Computed values

HSE06+D3(BJ) predicts that Ba1 O6 Se2 [R3, no. 146] has a calculated E_g of 4.42 eV.